a Si dangling bond (backed by three C) near the interface of SiO2 on 4H-SiC(11-20), 0.8 Å into the 4H-SiC from interface 2, total charge +1, reaction: Si-H → bare Si + H in a nearby bond
functional: HISS
remark: one path at one site in one model; the same calculation in HSE06 missed its lab check
energy of the transition state relative to the neutral passivated site alone and a hole at the valence edge of 4H-SiC: 2.10 eV
energy of the final state relative to the neutral passivated site alone and a hole at the valence edge of 4H-SiC: 1.74 eV